When MoAl3 (Immm) is calculated with r2SCAN, the shear modulus of elasticity is 97 GPa and the Young's modulus is 239 GPa.
When HfMoNiB2 (No. 44) is calculated with r2SCAN, the shear modulus of elasticity is 179 GPa and the Young's modulus is 434 GPa.
We ran r2SCAN on Ta6C5 (No. 151) and found that its shear modulus of elasticity is 185 GPa and its Young's modulus is 456 GPa.
When MgAl2Te4 (No. 227) is calculated with r2SCAN+rVV10, the shear modulus of elasticity is 22 GPa and the Young's modulus is 57 GPa.
When Ti3AlN (Pm-3m) is calculated with r2SCAN, the shear modulus of elasticity is 28 GPa and the Young's modulus is 81 GPa.
We ran r2SCAN on PbHfO4 (No. 18) and found that its shear modulus of elasticity is 56 GPa and its Young's modulus is 147 GPa.
When CsMgNbO4 (No. 216) is calculated with r2SCAN, the shear modulus of elasticity is 16 GPa and the Young's modulus is 45 GPa.
When Ta8CoSi3 (P4/mcc) is calculated with r2SCAN, the shear modulus of elasticity is 135 GPa and the Young's modulus is 338 GPa.